compound & system & functional & remark & C 1s chemical shift with respect to C bonded to 3 H and C in isopropyl alcohol vapor, averaged over 2 atoms [eV] \\
\hline
OH-terminated α-cristobalite SiO2(101) bearing 4.9 single Si–OH groups per square nanometer & C atom (in C5H13OSi; bonded to 3 H and C; one of 2 alike) of the adsorbed product of the step O-SiMe2(NMe2)* + iPrOH → O-SiMe2(OiPr)* + HNMe2 (earlier: SiMe2(NMe2)2 binds at O-H and loses NMe2 as HNMe2), adsorption density 0.61 nm⁻² & PBEsol ΔSCF on r²SCAN+rVV10 geometries & not checked against measurements; the product may have lower forms & -0.19 \\